Relaxed structures from a DFT study of one Y atom on free-standing monolayer 1H-MoS2 with Re in place of one Mo

They can include metastable forms and reference structures, such as a clean host or a free molecule. Learned potentials proposed many of the starting structures, and made any amorphous part.

A slab (Mo26ReS54Y, net moment 2 μB), relaxed in r2SCAN+rVV10:
82
Lattice="14.2758 8.2421 0 -14.2758 8.2421 0 0 0 17" pbc="T T F"
S 3.186 1.842 6.05
S 0.026 1.865 6.044
S -9.51 7.325 6.048
S 3.16 7.331 6.046
S 3.166 12.825 6.049
S -4.752 4.567 6.067
S -1.589 4.584 6.063
S 1.588 4.591 6.053
S 4.76 4.582 6.054
S -12.68 7.33 6.053
S -6.339 7.321 6.056
S -3.177 7.32 6.065
S -0.01 7.332 6.055
S 6.328 7.322 6.052
S 9.497 7.304 6.082
S -7.925 10.07 6.056
S -4.758 10.072 6.069
S -1.605 10.077 6.068
S 1.575 10.079 6.052
S 4.755 10.079 6.051
S 7.922 10.071 6.053
S 11.119 10.051 6.116
S -6.347 12.815 6.073
S -3.193 12.818 6.071
S -0.009 12.824 6.063
S 6.346 12.817 6.054
S 12.725 7.374 6.16
Re 0.112 0.104 7.602
Mo -1.522 2.76 7.619
Mo 1.605 2.763 7.613
Mo -6.349 5.491 7.611
Mo -3.17 5.492 7.623
Mo 0 5.503 7.613
Mo 3.171 5.503 7.606
Mo 6.333 5.494 7.615
Mo -11.088 8.248 7.602
Mo -7.928 8.236 7.608
Mo -4.761 8.237 7.619
Mo -1.593 8.243 7.618
Mo 1.579 8.246 7.606
Mo 4.741 8.244 7.603
Mo 7.897 8.244 7.613
Mo -9.511 10.991 7.609
Mo -6.351 10.978 7.621
Mo -3.185 10.99 7.636
Mo -0.009 10.986 7.614
Mo 3.168 10.996 7.604
Mo 6.341 10.988 7.613
Mo 9.487 10.977 7.622
Mo -1.611 13.686 7.629
Mo 1.589 13.734 7.611
Mo 4.756 13.733 7.604
Mo 11.017 8.211 7.662
Mo -4.77 13.717 7.651
S 0.036 1.854 9.189
S -4.77 4.576 9.169
S -1.572 4.59 9.174
S 1.595 4.595 9.166
S 4.75 4.58 9.165
S -12.668 7.335 9.158
S -9.514 7.323 9.159
S -6.35 7.32 9.168
S -3.175 7.323 9.175
S 0 7.334 9.167
S 3.161 7.332 9.161
S 6.307 7.329 9.165
S 9.418 7.287 9.247
S -11.084 10.079 9.165
S -7.937 10.061 9.168
S -4.769 10.061 9.182
S -1.588 10.068 9.176
S 1.585 10.075 9.161
S 4.747 10.076 9.16
S 7.91 10.069 9.184
S -6.377 12.798 9.182
S -3.181 12.813 9.213
S 0.007 12.808 9.172
S 3.173 12.822 9.161
S 6.338 12.822 9.164
S -1.488 15.582 9.186
S -3.162 1.855 9.25
Y 11.134 8.184 10.956

A slab (Mo26ReS54Y), relaxed in r2SCAN+rVV10:
82
Lattice="14.2758 8.2421 0 -14.2758 8.2421 0 0 0 17" pbc="T T F"
S -4.761 4.577 6.229
S -1.585 4.614 6.232
S -6.359 7.328 6.241
S 0.005 7.339 6.247
S 3.163 7.323 6.245
S 6.323 7.312 6.225
S 9.486 7.307 6.229
S -3.17 7.351 6.227
S -4.761 10.082 6.244
S 4.749 10.085 6.241
S 7.931 10.077 6.228
S -6.354 12.809 6.245
S -3.158 1.824 6.264
S 0.04 1.905 6.317
S 4.747 4.548 6.272
S -7.957 4.594 6.261
S 1.604 4.567 6.283
S -7.952 10.07 6.276
S -1.566 10.098 6.273
S 1.578 10.093 6.277
S -3.153 12.811 6.282
S -1.63 15.495 6.314
S -9.584 7.342 6.358
S -11.108 10.014 6.384
S 0.049 12.854 6.384
S 3.124 12.871 6.358
S -12.872 7.431 6.696
Mo -4.762 2.749 7.789
Mo -1.563 2.84 7.828
Mo -6.339 5.491 7.795
Mo -3.182 5.523 7.782
Mo -0.003 5.521 7.813
Mo 3.178 5.51 7.823
Mo 6.338 5.491 7.801
Mo 9.492 5.484 7.81
Mo -7.908 8.239 7.833
Mo -4.759 8.245 7.789
Mo -1.587 8.249 7.803
Mo 1.588 8.246 7.811
Mo 4.755 8.24 7.788
Mo 7.901 8.236 7.78
Mo 11.034 8.174 7.825
Mo -6.347 10.985 7.81
Mo -3.183 10.976 7.823
Mo 3.186 10.97 7.834
Mo 6.35 10.985 7.794
Mo 1.632 2.798 7.895
Mo -9.498 5.483 7.879
Re 13.868 8.475 7.864
Mo -9.503 10.989 7.87
Mo 0.007 10.977 7.872
Mo -1.608 13.671 7.894
Mo -11.055 8.239 8.023
Mo 1.612 13.696 8.023
S -4.752 4.578 9.341
S -3.182 7.339 9.347
S 6.329 7.327 9.346
S 7.934 10.067 9.34
S 11.09 10.08 9.341
S -7.884 4.551 9.378
S 4.772 4.607 9.386
S 7.913 4.574 9.363
S -1.617 4.662 9.368
S 1.594 4.661 9.402
S -6.309 7.313 9.359
S -0.004 7.344 9.365
S 3.182 7.344 9.364
S 9.429 7.311 9.365
S -1.605 10.048 9.387
S 1.605 10.043 9.396
S 4.788 10.048 9.359
S -7.895 10.072 9.395
S -4.77 10.056 9.363
S -3.241 12.773 9.401
S 3.216 1.881 9.485
S -0.02 2.072 9.497
S 12.468 7.224 9.493
S -9.376 7.307 9.454
S 3.26 12.709 9.454
S -0.022 12.76 9.486
S -12.158 7.02 9.941
Y 0.146 16.396 10.775

A slab (Mo26ReS54Y), relaxed in r2SCAN+rVV10:
82
Lattice="14.2758 8.2421 0 -14.2758 8.2421 0 0 0 17" pbc="T T F"
S 3.165 1.838 6.214
S -7.95 4.59 6.177
S -4.765 4.577 6.2
S 1.583 4.565 6.216
S 4.771 4.587 6.179
S 7.952 4.595 6.186
S -9.549 7.34 6.186
S -6.357 7.332 6.173
S -3.17 7.299 6.184
S -0.003 7.296 6.189
S 3.177 7.324 6.175
S 6.367 7.337 6.183
S -7.927 10.081 6.175
S -4.756 10.068 6.174
S -1.587 10.056 6.178
S 1.582 10.064 6.174
S 4.747 10.08 6.172
S 7.928 10.079 6.199
S -3.165 12.826 6.209
S -0.008 12.822 6.207
S 3.146 12.842 6.184
S -3.188 1.842 6.272
S -0.001 1.812 6.32
S -1.581 4.49 6.274
S -12.791 7.389 6.299
S 9.594 7.367 6.27
S -1.574 15.571 6.301
Mo 4.778 2.759 7.742
Mo -9.535 5.505 7.741
Mo -6.365 5.508 7.736
Mo 3.188 5.503 7.742
Mo 6.357 5.503 7.74
Mo -7.94 8.248 7.734
Mo -4.762 8.235 7.731
Mo -1.587 8.226 7.74
Mo 1.586 8.234 7.734
Mo 4.761 8.248 7.731
Mo -6.338 10.992 7.733
Mo -3.172 10.971 7.74
Mo -0.001 10.967 7.739
Mo 3.161 10.995 7.732
Mo 6.321 10.999 7.735
Mo -1.611 2.642 7.845
Mo 1.637 2.774 7.808
Mo -3.189 5.491 7.762
Mo 0.018 5.495 7.775
Mo -11.091 8.262 7.774
Mo 7.924 8.258 7.76
Mo 11.187 8.31 7.838
Re 14.168 8.287 7.848
Mo 9.463 11.018 7.782
Mo -4.751 13.72 7.769
Mo -1.587 13.68 7.797
Mo 1.574 13.719 7.768
S -7.951 4.589 9.292
S -4.799 4.627 9.315
S -1.592 4.566 9.318
S 1.625 4.631 9.33
S 4.779 4.592 9.298
S -9.511 7.325 9.311
S -6.356 7.338 9.288
S -3.179 7.329 9.302
S 0.002 7.336 9.309
S 3.182 7.337 9.289
S 6.338 7.33 9.301
S 9.527 7.336 9.312
S -11.032 10.083 9.33
S -7.915 10.077 9.291
S -4.763 10.059 9.288
S -1.587 10.051 9.296
S 1.59 10.059 9.289
S 4.74 10.077 9.287
S 7.867 10.082 9.315
S -6.351 12.814 9.306
S -3.198 12.764 9.324
S 0.025 12.759 9.323
S 3.173 12.817 9.308
S 1.549 15.588 9.303
S -3.373 1.947 9.545
S 0.25 1.965 9.641
S -1.571 15.311 9.597
Y -1.565 0.913 10.828

A slab (Mo26ReS54Y), relaxed in r2SCAN+rVV10:
82
Lattice="14.2758 8.2421 0 -14.2758 8.2421 0 0 0 17" pbc="T T F"
S -3.152 1.832 6.199
S 3.15 1.832 6.199
S -0.001 1.875 6.18
S -4.769 4.578 6.165
S -1.589 4.579 6.182
S 1.586 4.579 6.182
S 4.767 4.578 6.165
S -9.551 7.32 6.2
S -6.362 7.328 6.167
S -3.187 7.322 6.164
S -0.001 7.322 6.168
S 3.185 7.322 6.164
S 6.36 7.328 6.167
S 9.548 7.32 6.2
S -7.937 10.076 6.174
S -4.756 10.082 6.183
S -1.604 10.059 6.195
S 1.602 10.059 6.195
S 4.754 10.082 6.183
S 7.935 10.076 6.174
S -6.32 12.828 6.188
S -3.136 12.833 6.243
S 3.134 12.833 6.243
S 6.318 12.828 6.188
S -0.001 12.773 6.294
S -1.489 15.546 6.378
S 1.487 15.546 6.378
Mo -4.759 2.76 7.731
Mo 4.757 2.76 7.731
Mo -6.353 5.496 7.725
Mo -3.186 5.498 7.723
Mo -0.001 5.506 7.731
Mo 3.184 5.498 7.723
Mo 6.351 5.496 7.725
Mo -7.938 8.245 7.733
Mo -4.771 8.238 7.724
Mo -1.601 8.217 7.729
Mo 1.599 8.217 7.729
Mo 4.769 8.238 7.724
Mo 7.936 8.245 7.733
Mo -6.349 10.989 7.734
Mo 6.347 10.989 7.734
Re -0.001 0.26 7.824
Mo -1.56 2.775 7.767
Mo 1.558 2.775 7.767
Mo -11.084 8.269 7.771
Mo 11.081 8.269 7.771
Mo -0.001 10.896 7.769
Mo -3.191 10.98 7.768
Mo 3.188 10.98 7.768
Mo -4.753 13.736 7.773
Mo 4.751 13.736 7.773
Mo -1.571 13.625 7.858
Mo 1.568 13.625 7.858
S -3.198 1.876 9.311
S 3.195 1.876 9.311
S -7.916 4.574 9.297
S -4.768 4.588 9.283
S -1.597 4.618 9.294
S 1.595 4.618 9.294
S 4.766 4.588 9.283
S 7.914 4.574 9.297
S -9.494 7.34 9.313
S -6.352 7.324 9.281
S -3.193 7.316 9.281
S -0.001 7.32 9.286
S 3.191 7.316 9.281
S 6.349 7.324 9.281
S 9.492 7.34 9.313
S -1.621 10.001 9.309
S 1.619 10.001 9.309
S -7.935 10.078 9.286
S -4.785 10.053 9.299
S 4.783 10.053 9.299
S 7.933 10.078 9.286
S -0.001 1.959 9.421
S -0.001 12.575 9.445
S -3.223 12.781 9.371
S 3.22 12.781 9.371
S -12.597 7.455 9.47
S 12.594 7.455 9.47
Y -0.001 14.606 10.837

A slab (Mo26ReS54Y), relaxed in r2SCAN+rVV10:
82
Lattice="14.2758 8.2421 0 -14.2758 8.2421 0 0 0 17" pbc="T T F"
S 13.312 7.691 5.325
Y 12.541 7.242 7.491
S 3.142 1.814 8.434
S -1.59 4.537 8.444
S 1.563 4.541 8.423
S -4.753 4.551 8.419
S 4.755 4.571 8.414
S 7.954 4.592 8.445
S -9.562 7.325 8.423
S -6.357 7.325 8.406
S -3.177 7.317 8.41
S -0.01 7.316 8.411
S 3.165 7.317 8.406
S 6.365 7.323 8.421
S -7.94 10.075 8.414
S -4.752 10.094 8.421
S -1.592 10.092 8.427
S 1.565 10.093 8.419
S 4.748 10.074 8.411
S 7.944 10.06 8.427
S 3.134 12.839 8.444
S 6.331 12.818 8.411
S -0.07 1.709 8.498
S 9.628 7.322 8.487
S 11.16 9.977 8.481
S -3.121 12.919 8.487
S -0.055 12.919 8.482
S 1.446 15.57 8.498
Mo -1.59 2.727 10.038
Mo 1.563 2.721 10.003
Mo 4.746 2.74 9.973
Mo -6.35 5.488 9.96
Mo -3.178 5.485 9.975
Mo -0.008 5.486 9.977
Mo 3.16 5.482 9.964
Mo 6.341 5.491 9.978
Mo 9.524 5.499 10.037
Mo -11.138 8.236 10.003
Mo -7.949 8.238 9.964
Mo -4.765 8.243 9.961
Mo -1.593 8.242 9.967
Mo 1.578 8.241 9.96
Mo 4.756 8.236 9.961
Mo 7.944 8.239 9.993
Mo -6.35 10.988 9.978
Mo -3.169 11.003 9.992
Mo -0.015 11.003 9.992
Mo 3.161 10.99 9.975
Mo 6.341 10.984 9.967
Mo 9.521 10.971 9.992
Mo 1.567 13.744 10.038
Mo 4.747 13.735 9.978
Re 14.262 8.234 10.138
Mo 11.121 8.241 10.154
Mo -1.578 13.753 10.154
S 3.17 1.83 11.544
S -4.772 4.579 11.527
S -1.592 4.596 11.55
S 1.581 4.575 11.533
S 4.745 4.575 11.525
S -9.524 7.324 11.533
S -6.354 7.323 11.513
S -3.183 7.327 11.52
S -0.004 7.328 11.521
S 3.165 7.32 11.513
S 6.334 7.327 11.528
S -7.941 10.064 11.525
S -4.764 10.064 11.528
S -1.593 10.064 11.534
S 1.579 10.063 11.528
S 4.754 10.064 11.52
S 7.919 10.073 11.534
S 3.184 12.807 11.55
S 6.344 12.817 11.521
S -0.004 1.843 11.609
S -3.189 1.874 11.624
S 7.906 4.565 11.55
S 9.478 7.315 11.618
S -3.202 12.793 11.618
S 0.029 12.786 11.624
S 1.594 15.56 11.609
S 12.714 7.341 11.675

A slab (Mo26ReS54Y), relaxed in r2SCAN+rVV10:
82
Lattice="14.2758 8.2421 0 -14.2758 8.2421 0 0 0 17" pbc="T T F"
S -0.001 12.808 5.415
S -12.708 7.362 5.495
S 12.706 7.363 5.494
S -1.628 10.023 5.477
S 1.625 10.024 5.477
S -3.2 12.801 5.498
S 3.197 12.802 5.498
S -0.001 1.823 5.561
S -4.769 4.568 5.59
S -1.592 4.568 5.578
S 1.59 4.568 5.578
S 4.767 4.568 5.59
S -9.524 7.311 5.571
S -6.358 7.308 5.585
S -3.183 7.301 5.573
S -0.001 7.302 5.563
S 3.18 7.302 5.574
S 6.355 7.308 5.585
S 9.521 7.311 5.571
S -11.097 10.074 5.565
S -7.937 10.061 5.584
S -4.782 10.05 5.559
S 4.779 10.051 5.559
S 7.935 10.061 5.584
S 11.094 10.073 5.565
S -6.341 12.812 5.583
S 6.339 12.812 5.582
Mo -0.002 10.972 6.935
Mo -1.562 13.729 6.968
Mo 1.559 13.73 6.969
Mo -1.588 2.728 7.123
Mo 1.585 2.728 7.123
Mo -6.358 5.481 7.147
Mo -3.176 5.48 7.14
Mo -0.001 5.48 7.131
Mo 3.174 5.481 7.141
Mo 6.356 5.482 7.147
Mo -11.129 8.225 7.097
Mo -7.946 8.228 7.137
Mo -4.763 8.229 7.129
Mo -1.583 8.234 7.105
Mo 1.58 8.235 7.106
Mo 4.76 8.23 7.13
Mo 7.943 8.228 7.137
Mo 11.127 8.225 7.097
Mo -9.521 10.975 7.141
Mo -6.343 10.977 7.132
Mo -3.162 10.983 7.069
Mo 3.159 10.984 7.07
Mo 6.34 10.977 7.132
Mo 9.518 10.975 7.141
Mo -4.73 13.721 7.119
Mo 4.727 13.721 7.119
Re -0.001 16.466 7.07
S -0.001 1.769 8.649
S -1.536 10.145 8.612
S 1.532 10.146 8.612
S -3.042 12.806 8.632
S 3.039 12.806 8.632
S -1.512 15.482 8.607
S 1.51 15.482 8.608
S -4.764 4.565 8.7
S -1.584 4.556 8.688
S 1.581 4.556 8.689
S 4.761 4.565 8.7
S -9.558 7.308 8.674
S -6.353 7.32 8.695
S -3.163 7.329 8.681
S -0.001 7.328 8.669
S 3.161 7.33 8.681
S 6.351 7.32 8.695
S 9.555 7.308 8.675
S -11.119 10.039 8.683
S 11.116 10.038 8.683
S -7.931 10.059 8.694
S -4.73 10.076 8.662
S 4.728 10.076 8.663
S 7.929 10.06 8.694
S -6.312 12.809 8.69
S 6.309 12.809 8.69
Y -0.009 12.579 9.65
S -0.003 13.893 11.585

A slab (Mo26ReS54Y), relaxed in r2SCAN+rVV10:
82
Lattice="14.2758 8.2421 0 -14.2758 8.2421 0 0 0 17" pbc="T T F"
S -1.553 15.578 5.327
S 0.004 1.837 5.393
S -3.18 1.869 5.378
S 9.487 7.31 5.383
S -3.193 12.788 5.383
S 0.037 12.78 5.377
S 1.602 15.554 5.392
S -4.763 4.574 5.474
S -1.584 4.591 5.452
S 1.589 4.569 5.469
S 4.753 4.57 5.477
S -9.515 7.318 5.468
S -6.345 7.318 5.489
S -3.175 7.322 5.482
S 0.004 7.323 5.481
S 3.173 7.315 5.489
S 6.342 7.322 5.473
S -11.098 10.067 5.457
S -7.933 10.059 5.477
S -4.755 10.059 5.474
S -1.584 10.059 5.468
S 1.588 10.057 5.474
S 4.762 10.059 5.482
S 7.928 10.068 5.467
S -6.361 12.801 5.452
S 3.193 12.802 5.452
S 6.353 12.811 5.48
Mo 11.129 8.236 6.847
Mo -1.569 13.748 6.848
Re -0.006 16.47 6.865
Mo -1.582 2.722 6.964
Mo 1.571 2.715 6.999
Mo -6.342 5.483 7.041
Mo -3.169 5.48 7.026
Mo 0.001 5.48 7.024
Mo 3.168 5.476 7.038
Mo 6.349 5.486 7.024
Mo -11.13 8.23 6.998
Mo -7.94 8.233 7.038
Mo -4.757 8.238 7.041
Mo -1.585 8.237 7.035
Mo 1.586 8.236 7.041
Mo 4.764 8.231 7.041
Mo 7.953 8.234 7.009
Mo -9.521 10.977 7.028
Mo -6.341 10.983 7.024
Mo -3.16 10.998 7.01
Mo -0.006 10.998 7.009
Mo 3.17 10.984 7.026
Mo 6.349 10.978 7.035
Mo 9.53 10.965 7.009
Mo -4.743 13.736 6.964
Mo 1.575 13.738 6.963
Mo 4.755 13.729 7.024
S -0.062 1.703 8.504
S 9.636 7.316 8.514
S 11.168 9.972 8.52
S -3.113 12.915 8.515
S -0.046 12.914 8.52
S 1.455 15.564 8.503
S -4.745 4.546 8.583
S -1.582 4.532 8.558
S 1.571 4.535 8.578
S 4.763 4.565 8.588
S -9.554 7.32 8.578
S -6.348 7.319 8.596
S -3.169 7.312 8.591
S -0.002 7.311 8.591
S 3.173 7.312 8.596
S 6.374 7.317 8.581
S -11.126 10.05 8.568
S -7.931 10.069 8.588
S -4.743 10.089 8.581
S -1.583 10.087 8.575
S 1.573 10.087 8.583
S 4.757 10.069 8.591
S 7.952 10.054 8.574
S -6.313 12.829 8.556
S 3.143 12.833 8.557
S 6.339 12.812 8.591
Y 12.547 7.244 9.511
S -0.942 15.922 11.673

A slab (Mo26ReS54Y), relaxed in r2SCAN+rVV10:
82
Lattice="14.2758 8.2421 0 -14.2758 8.2421 0 0 0 17" pbc="T T F"
S 1.58 4.594 6.229
S 4.757 4.556 6.227
S -9.492 7.286 6.23
S -6.329 7.29 6.226
S -3.168 7.302 6.244
S -0.01 7.318 6.245
S 3.166 7.331 6.224
S 6.355 7.307 6.24
S -7.935 10.055 6.228
S -4.754 10.063 6.24
S 4.756 10.062 6.244
S 6.349 12.789 6.246
S -0.045 1.883 6.316
S -4.751 4.527 6.273
S -1.609 4.545 6.283
S -11.122 10.044 6.263
S 7.948 10.05 6.276
S -1.583 10.072 6.276
S 1.561 10.078 6.272
S -6.323 12.814 6.26
S 3.148 12.791 6.283
S 1.624 15.476 6.317
S 9.58 7.321 6.358
S 11.103 9.993 6.385
S -3.129 12.849 6.358
S -0.054 12.833 6.385
S -1.409 15.651 6.697
Mo 1.559 2.82 7.826
Mo -6.342 5.47 7.801
Mo -3.183 5.489 7.823
Mo -0.001 5.5 7.811
Mo 3.178 5.503 7.78
Mo 6.334 5.471 7.794
Mo -11.039 8.154 7.827
Mo -7.906 8.215 7.781
Mo -4.76 8.219 7.788
Mo -1.593 8.225 7.81
Mo 1.582 8.228 7.801
Mo 4.754 8.225 7.787
Mo 7.903 8.219 7.833
Mo -3.191 10.948 7.833
Mo -9.518 10.97 7.788
Mo -6.355 10.964 7.794
Mo 3.178 10.956 7.823
Mo 6.343 10.964 7.81
Mo 4.779 13.705 7.811
Mo -1.635 2.776 7.895
Re -13.875 8.456 7.866
Mo -0.012 10.956 7.871
Mo 9.499 10.968 7.871
Mo -4.782 13.704 7.879
Mo 1.603 13.651 7.896
Mo 11.051 8.218 8.024
Mo -1.617 13.675 8.024
S 4.747 4.558 9.339
S -6.334 7.306 9.346
S 3.177 7.318 9.345
S -7.939 10.047 9.34
S -11.095 10.061 9.34
S -4.776 4.586 9.387
S -1.598 4.64 9.401
S 1.613 4.641 9.365
S -9.434 7.29 9.367
S -3.187 7.323 9.363
S 0 7.322 9.364
S 6.304 7.292 9.358
S -4.793 10.027 9.359
S -1.61 10.021 9.395
S 1.6 10.026 9.387
S 4.765 10.035 9.363
S 7.89 10.051 9.395
S -6.397 12.773 9.377
S 3.236 12.752 9.402
S 6.358 12.795 9.364
S -3.219 1.859 9.486
S 0.019 2.053 9.495
S -12.474 7.203 9.496
S 9.372 7.285 9.453
S -3.265 12.687 9.454
S 0.017 12.738 9.486
S -2.123 15.24 9.942
Y -0.153 16.379 10.776

A slab (Mo26ReS54Y), relaxed in r2SCAN+rVV10:
82
Lattice="14.2758 8.2421 0 -14.2758 8.2421 0 0 0 17" pbc="T T F"
S -3.172 1.855 6.209
S -7.959 4.613 6.187
S -4.777 4.605 6.178
S -1.59 4.585 6.212
S 4.759 4.595 6.199
S 7.945 4.607 6.176
S -3.183 7.343 6.174
S -0.002 7.315 6.187
S 3.165 7.317 6.184
S 6.351 7.35 6.172
S -6.374 7.355 6.184
S 9.543 7.357 6.184
S -7.934 10.097 6.199
S -4.753 10.098 6.172
S -1.587 10.083 6.174
S 1.582 10.075 6.178
S 4.75 10.087 6.175
S 7.92 10.099 6.174
S 0.003 12.841 6.21
S 3.158 12.846 6.213
S -3.151 12.859 6.185
S -0.006 1.833 6.31
S 3.183 1.858 6.271
S 1.577 4.508 6.272
S -12.709 7.351 6.311
S -9.601 7.384 6.272
S 12.787 7.403 6.298
Mo -4.783 2.776 7.739
Mo -6.363 5.521 7.74
Mo -3.194 5.521 7.74
Mo 6.36 5.526 7.735
Mo 9.53 5.522 7.74
Mo 1.582 8.244 7.74
Mo -4.767 8.265 7.73
Mo -1.592 8.252 7.733
Mo 4.757 8.253 7.73
Mo 7.935 8.266 7.732
Mo -6.328 11.017 7.735
Mo -3.168 11.012 7.732
Mo -0.005 10.984 7.74
Mo 3.167 10.989 7.741
Mo 6.333 11.01 7.733
Re 0.094 0.075 7.848
Mo 1.602 2.658 7.841
Mo -1.641 2.792 7.8
Mo 4.806 2.795 7.782
Mo -0.023 5.513 7.771
Mo 3.184 5.51 7.761
Mo -11.19 8.331 7.841
Mo -7.93 8.275 7.761
Mo 11.087 8.279 7.77
Mo -1.58 13.735 7.77
Mo 1.58 13.697 7.802
Mo 4.745 13.738 7.772
S -7.93 4.589 9.307
S -4.783 4.609 9.296
S -1.628 4.647 9.326
S 1.585 4.582 9.314
S 4.793 4.646 9.315
S 7.945 4.608 9.291
S -6.344 7.347 9.301
S 3.173 7.347 9.301
S 9.507 7.343 9.309
S -9.532 7.354 9.315
S -3.188 7.355 9.288
S -0.008 7.352 9.307
S 6.351 7.356 9.287
S 12.72 7.365 9.302
S -7.873 10.101 9.315
S -4.747 10.095 9.287
S -1.596 10.076 9.29
S 1.582 10.068 9.297
S 4.758 10.077 9.288
S 7.911 10.094 9.289
S 11.029 10.1 9.325
S -3.181 12.834 9.309
S -0.032 12.774 9.326
S 3.193 12.781 9.327
S 3.368 1.965 9.547
S -0.244 1.972 9.615
S 1.57 15.316 9.619
Y 1.564 0.923 10.828
